First-principles data

GGA-PBEsol gives a substitutional selenium impurity at the fluorine site (2-fold site) in YBaF5 in C2/c, #15 (1 in every 20 substituted) a net spin magnetization integrated over the cell of 1 Bohr magnetons and a highest spin moment of any atom of 0.685 Bohr magnetons. r²SCAN gives a neutral Na vacancy (site 2 of 2) in Na2NiSnO4 in P2/m (32-atom cell, from the pure elements) a formation enthalpy of 3.0 eV.